DFT results

Formula, Space group, System, Theory, Remark, Seebeck coefficient at 600 K (doping 1e+18 per cm³) [μV/K], Seebeck coefficient at 600 K (doping 1e+19 per cm³) [μV/K], Seebeck coefficient at 600 K (doping 1e+20 per cm³) [μV/K], Seebeck coefficient at 600 K (doping 1e+21 per cm³) [μV/K]
monoclinic Au₂CaF₁₂, C2, free carriers (electrons), HSE06 + SOC, "The electrons are so heavy that they may hop rather than move in bands, which the calculation assumes", -797, -599, -400, -203